Formula  Case  Theory  Remark  r(Ge-Ge) [angstrom]  Interatomic distance of the Ge-C bond (substrate to adsorbate) [angstrom]
clean Ge(100)-p(2×2) with buckled dimers  surface Ge atom (bonded to 2 Ge, and to C of the adsorbate; level with the adsorbate-free surface's top heavy atom) beside reacted CH2 (inserted into a surface Ge-Ge bond), adsorption density 0.78 nm⁻²  r2SCAN+rVV10  other products may be lower  2.50  2.08